Calculated properties

1. MAX-phase Ti2AlN, P = 5 GPa: PBEsol mean atomic volume 12.5 Å^3/atom